| compound | space group | method | remark | result |
|---|---|---|---|---|
| Er(OH)3 | P63/m | r²SCAN | 4f levels left out | calculated E_g 4.4 eV |
| triclinic C₂₁H₂₃NO₅S | P1, triclinic | r2SCAN+rVV10 | - | average volume per atom 10 Å³ per atom |
| orthorhombic Y₄PdPt₃ | Pmm2, orthorhombic | r²SCAN | - | absorption cross section per unit volume of a small sphere in water from 400 to 700 nm 18 μm²/μm³; absorption cross section per unit volume of a small sphere in water from 700 to 1350 nm 7.7 μm²/μm³ |
| tetragonal YRuIrSi₂ | I4̄m2, tetragonal | r²SCAN | - | ε_2^inter(3 eV) 9.4; ε_2^inter(5 eV) 9.1 |